Crystal, System, Method, Remark, Result
amorphous HfO2 with 6.7 OH per nm², "(cyclopentadienyl)tris(dimethylamido)hafnium adsorbed on a full inhibitor layer of butyl(dimethylamino)dimethylsilane (bound by SiMe2(nBu)(NMe2) + H* → SiC6H15* + C2H7N; 2.5 per nm²), less one molecule per cell,, 1.19 nm² cell, gas at 10 Pa", transition-state theory on rev-vdW-DF2//r2SCAN+rVV10, not checked against measurements; one patch of a glass that a learned potential made; with estimated vibrations, "log10 θ_mol,eq (fractional, non-reactive) at 250 °C -8.0"
hexagonal lanthanum oxide, "aluminum substitutional on lanthanum (AlLa), spin-polarized, total moment 0 μB at charge state 0 and 1 μB at charge state -1", r²SCAN, this method missed its lab check, (0/-) CTL above the VBM 4.05 eV; (0/-) CTL below the CBM 0.18 eV
rock salt-type Ga0.75Sc0.25N:Gd (2.08% of cations), "zero external stress, random alloy modelled by one Ga35Sc12GdN48 SQS", HSE06 on r2SCAN+rVV10 geometries, this method missed its lab check; 4f levels left out, calculated band gap (counting any defect levels) 2.60 eV
wurtzite gallium nitride, "tin substitutional on gallium (SnGa), in the q = +1 charge state", HSE, -, on-site IFC of Sn (softest axis) 25.0 eV/Å²; intermediate principal on-site spring constant k_mid of tin 27.1 eV/Å²; maximum principal value of the onsite force-constant tensor Φii of the tin atom 27.1 eV/Å²
star-C4 adsorbed on Ru(0001), star-C4: three bare carbon atoms around a fourth, rev-vdW-DF2, -, net QTAIM charge on the adsorbate -1.42 e; work function change upon adsorption at one adsorbate per 1.02 nm² 0.21 eV; highest harmonic vibrational frequency of the adsorbate 937 1/cm
wurtzite CoO(0001) with 5.7 bridging OH per nm² (a model of cobalt's native oxide), "bis(ethylcyclopentadienyl)ruthenium adsorbed on a full inhibitor layer of acetic acid (bound by AcOH + OH* → C2H3O2* + H2O; 5.7 per nm²), 1.40 nm² cell", HSE06-D3(BJ)//r2SCAN+rVV10, not checked against measurements, energy change on adsorption of the intact molecule (negative if bound) -0.64 eV
Mg in place of Hf at the 180° domain wall on (010) in polar orthorhombic (Pca21) Hf0.5Zr0.5O2, "with the tetragonal pattern kept and the polar layers in register, cations ordered in planes that alternate along c, charge -2, defect at (0, 0, 0) of the non-polar parent's cell, one defect per 53 Å² of wall", PBEsol on r2SCAN+rVV10 geometries, "not checked against measurements; the wall slides freely from some places; uncorrected for its images' field, which can attract the wall", defect–domain-wall binding energy (positive = attractive) 0.045 eV
an isolated pair of neutral Li and Na atoms, "lowest electronic state found, spin-unrestricted", scalar-relativistic r2SCAN, -, difference between the numbers of majority- and minority-spin electrons at 2 Å 0.00; difference between the numbers of majority- and minority-spin electrons at 2.2 Å 0.00; difference between the numbers of majority- and minority-spin electrons at 2.4 Å 0.00
near-interface oxygen vacancy in a-HfO2/a-In3GaZn2O8, "2.0 Å into the amorphous In3GaZn2O8 from interface 2, total charge +2, reaction: H in the O vacancy + H on a nearby anion → the vacancy + H2", HSE, one path at one site in one model; not checked against measurements, activation energy of the forward reaction 1.32 eV; backward barrier 0.15 eV; energy of reaction (final minus initial state) 1.17 eV
amorphous SiO2 with 4.1 OH/nm², "inhibitor layer of CF3C2H4SH (bound by CF3C2H4SH + OH* → C3H4SF3* + H2O), 1.45 nm² periodic slab model", ωB97M-V//r2SCAN+rVV10, r2SCAN+rVV10 missed its lab check on layers' densities and losses; one patch of a glass that a learned potential made; the slab has a lower form; this layer may not form, "differential adsorption reaction energy per molecule, 0 → 0.7 molecules/nm² (negative = exothermic) 0.24 eV; differential adsorption reaction energy per molecule, 0.7 → 1.4 molecules/nm² (negative = exothermic) 0.38 eV; differential adsorption reaction energy per molecule, 1.4 → 2.1 molecules/nm² (negative = exothermic) 0.31 eV; differential adsorption reaction energy per molecule, 2.1 → 2.8 molecules/nm² (negative = exothermic) 0.34 eV"
bare NiAl(110), "surface Ni atom (bonded to 6 Al and 4 Ni, and to O of the adsorbate; 0.2 Å below the adsorbate-free surface's top heavy atom) beside intact adsorbed OH, coverage 1.08 per nm²", r2SCAN+rVV10, -, min. Ni-Al bond distance 2.38 angstrom; maximum Ni–Al bond length 2.60 angstrom; shortest Ni–Ni bond 2.70 angstrom; longest Ni-Ni bond distance 2.89 angstrom; d(Ni–O_ads) 2.19 angstrom
amorphous Al2O3 with 7.2 OH/nm², "reaction Mo(PhEt)2 → Mo(PhEt)* + PhEt (Mo(PhEt)2 = bis(ethylbenzene)molybdenum), 2.22 nm² supercell, gas pressure 10 Pa", transition-state theory on rev-vdW-DF2//r2SCAN+rVV10, this method missed its lab check on sticking probabilities; a lower path may exist; one patch of a glass that a learned potential made; other bonds change too; the saddle may be that of another motion; the slab has a lower form; with estimated vibrations, "log10 of the net rate per site in s⁻¹ at 150 °C, ignoring competing reactions -18.1; log10 of the net rate per site in s⁻¹ at 250 °C, ignoring competing reactions -15.1; log10 of the net rate per site in s⁻¹ at 350 °C, ignoring competing reactions -13.0; log10 of the net rate per site in s⁻¹ at 450 °C, ignoring competing reactions -11.5"